DFT results

r2SCAN run on B2CO5 (space group Cmc21, No. 36) finished: volume = 7.3 Å³ per atom